Computed values

tetragonal yttrium scandium arsenide YScAs(101) surface [P4/nmm], 14.4 Å slab by r2SCAN+SOC -> mean density of states in a window of roughly ±0.2 eV centred on EF 1.022 states/eV per atom
VPd, (001) film, about 12 Å thick, with Ni for the outermost Pd by r2SCAN meta-GGA -> mean density of states in a window of roughly ±0.2 eV centred on EF 1.244 states/eV per atom
tetragonal ordered Ta0.2Nb0.8Mn(101) surface [P4/mmm], 5.9 Å slab by r2SCAN+SOC -> mean density of states in a window of roughly ±0.2 eV centred on EF 0.807 states/eV per atom
tetragonal magnesium lanthanum rhodium silicide MgLaRhSi2 [I-4m2] by HSE06 hybrid DFT -> mean density of states in a window of roughly ±0.2 eV centred on EF 0.292 states/eV per atom
trigonal intermetallic Ca2MgIn6 [P-3m1] by HSE12s (remark: doubtful) -> mean density of states in a window of roughly ±0.2 eV centred on EF 0.336 states/eV per atom
orthorhombic intermetallic Ta3V2Mo3(010) surface [Immm], 4.5 Å slab by HSE06 hybrid DFT -> mean density of states in a window of roughly ±0.2 eV centred on EF 0.919 states/eV per atom
ZrVSb, (100) film, about 8 Å thick (on the ordered crystal's own axes), with Bi for the outermost Sb by GGA-PBEsol -> mean density of states in a window of roughly ±0.2 eV centred on EF 0.778 states/eV per atom, spin polarisation in the vicinity of the Fermi level 6.21 %, largest atomic spin magnetic moment 0.575 Bohr magnetons
orthorhombic intermetallic Au2Ag3(001) surface [Immm], 7.2 Å slab by GGA-PBEsol -> mean density of states in a window of roughly ±0.2 eV centred on EF 0.283 states/eV per atom
tetragonal intermetallic Sc4RuAg3 [P4/mmm] by GGA-PBEsol -> mean density of states in a window of roughly ±0.2 eV centred on EF 0.778 states/eV per atom, Hill shear modulus 39.11 GPa, isotropic Young's modulus in the Voigt–Reuss–Hill (VRH) scheme 104.2 GPa, C11 157.7 GPa, C12 72.40 GPa, C13 86.72 GPa
trigonal intermetallic MnNi3Ga2 [P-3m1] by vdW-DF2 -> mean density of states in a window of roughly ±0.2 eV centred on EF 0.622 states/eV per atom, spin polarisation in the vicinity of the Fermi level -30.80 %, largest atomic spin magnetic moment 3.187 Bohr magnetons
D019 WIr3 [P63/mmc], (10-10) surface, 4.8 Å film by r2SCAN meta-GGA (remark: doubtful) -> mean density of states in a window of roughly ±0.2 eV centred on EF 1.002 states/eV per atom
orthorhombic intermetallic YNi2Zn(001) surface [Pmma], 19.6 Å slab by HSE06 hybrid DFT -> mean density of states in a window of roughly ±0.2 eV centred on EF 0.456 states/eV per atom
intermetallic PdAuAl4, (101)-oriented film, thickness ≈ 14 Å, indexed as {111} in the underlying cubic cell, In substituted for the outermost Al by HSE06 hybrid DFT -> mean density of states in a window of roughly ±0.2 eV centred on EF 0.316 states/eV per atom
cubic intermetallic ZrCd3 [Pm-3m] by HSE03 -> mean density of states in a window of roughly ±0.2 eV centred on EF 0.720 states/eV per atom, mean carrier speed at the Fermi energy 4.438 10⁵ m/s
tetragonal strontium ruthenium iron germanide SrRuFeGe2 [I-4m2] by GGA-PBEsol -> mean density of states in a window of roughly ±0.2 eV centred on EF 0.783 states/eV per atom, spin polarisation in the vicinity of the Fermi level -55.46 %, largest atomic spin magnetic moment 1.721 Bohr magnetons
hexagonal intermetallic Mg2Ga [P-62m] by GGA-PBEsol -> mean density of states in a window of roughly ±0.2 eV centred on EF 0.378 states/eV per atom